First-principles data

PBEsol gives RbCdSbCl6 in P312 (remark: doubtful) an average electron effective mass of 1.09 mₑ.